PBE+D3(BJ) predicts that orthorhombic AlB₃N₄ (Imm2) (at p = 1.5 GPa) has a lattice parameter along the a axis of 2.633 Å, a unit-cell parameter b of 12.72 Å, a cell length c of 4.699 Å, a D_calc of 2.437 g cm⁻³, an average nearest-neighbor distance of 1.497 Å and a minimum distance from B to its nearest neighbors of 1.364 Å. TASK gives trigonal ordered HgS₀.₅Se₀.₅ (P3m1) a calculated lowest direct band-gap energy E_dir of 0.174 eV. WC gives a sheet of WMoS3Te (remark: doubtful) an E_vac − E_VBM of 5.88 eV. Stillinger-Weber (force field) predicts that Hg2SeTe (P-4m2) has a volume per atom of 30.8 Å³/atom. DFT (LDA) predicts that monoclinic NiPdPt₂Si₄ (Pm) has a DOS within ~0.2 eV of E_F of 0.280 states/eV per atom. vdW-DF-cx predicts that tetragonal O₆Sr₂TaTi (P4/mmm) has a formation energy from the elements of -3.48 eV/atom. DFT (PBE) predicts that tetragonal Al₂Rh (P4/mmm) ([100]–[001] shear strain: +6.75%) (remark: without LO-TO splitting) has a highest optical phonon frequency at Γ of 377 1/cm. MS2 gives trigonal GaN₃Sc₂ (P-3m1) a calculated E_gap of 1.14 eV. DFT (PBEsol) gives orthorhombic Ca₂OSb₂Sr₂ (Imm2) a volume per atom of 27.5 Å³/atom. revPBE gives tetragonal AsFe₂Li₂P (P4mm) a DOS within ~0.2 eV of E_F of 0.564 states/eV per atom. r2SCAN+D3(BJ)-ATM gives lime (CaO) (under biaxial strain of +3% in the (001) plane) an E_strained − E_unstrained of 18.38 meV atom⁻¹ and a mean in-plane stress σ_∥ (positive = tensile) of 6.657 GPa. DFT (LDA) predicts that MnP-type PdSi (Pnma) has a DOS within ~0.2 eV of E_F of 0.273 states/eV per atom.